Simulation summary

Q: What does r2SCAN give for an O atom (bonded to 3 In and 1 Zn; 3.06 Å from the defect) at an O vacancy (charge 0; the missing O was bonded to 1 In, 1 Ga and 1 Zn; nearest metals Zn at 1.3 Å, Ga at 2.0 Å, In at 2.4 Å, Ga at 3.2 Å and Ga at 3.5 Å) in amorphous InGaZnO4 generated with a cooling rate of 270 K/ps (remark: not checked against measurements; a learned potential made the glass; with the core hole its sign may differ)?
A: The ΔEB(O 1s, initial state) with respect to the pristine-film O average is -0.27 eV and the O 1s binding energy shift in the initial-state approximation, relative to the same atom without the defect is -0.06 eV.